Calculated properties

Calculations on Na4Sc3CrO8 (R-3m) with r2SCAN+U yield an energy above hull of 18 meV/atom and a density of 3.75 g/cm³. With r2SCAN, we obtain for V4SiC2As (P-6m2) a bulk modulus of 215 GPa.